Task: estimate the HSE06 hybrid DFT result for P_C + H near the 4H-SiC/SiO2 interface (polar faces) (3.8 Å into the 4H-SiC from interface 1, the Si face, (0001), of 4H-SiC against SiO2) (remark: one site in one model; a metastable level; the passivant doesn't stay bonded at the defect; this method missed its lab check).
Answer: (+2/+1) charge transition level above the VBM of 4H-SiC 1.86 eV and (+1/0) charge transition level above the VBM of 4H-SiC 0.83 eV

Task: estimate the GGA-PBEsol result for diffusion of the pair of substitutional Cl and a vacancy on Al sites along the coincidence interface of Al3Sc(111) with Ti-terminated TiN(111) (matched at 1:4 surface cells, rotated by 0°, TiN strained by -3.4% and -3.4%) (remark: the same calculation in r2SCAN missed its lab check; an idealized interface).
Answer: point-defect segregation energy from bulk Al3Sc (negative if exothermic) 0.02 eV

Q: What does PBEsol on r²SCAN geometries give for zirconium interstitial in amorphous WSi2 (relaxed from the largest voids, mean over sites) (remark: not checked against measurements; a learned potential made the glass; the glass settled further at some sites)?
A: The formation energy in the Zr-rich limit (bulk Zr reference) is -1.24 eV.

Q: What does ωB97M-V/C-PCM//B3LYP-D4 give for the aqueous cleavage of the In-N bond of InCl2(H2O)-NH2 (a cluster model of InN) by OH⁻ (3 further explicit waters, etchant at 1 mol/L, hydrolysis) (remark: this method missed its lab check; includes the metal's uptake of water; the metal may hold too few waters)?
A: The Gibbs energy ΔG of the post-reactive complex relative to the reactants at infinite separation (25 °C) is -44.2 kJ mol⁻¹.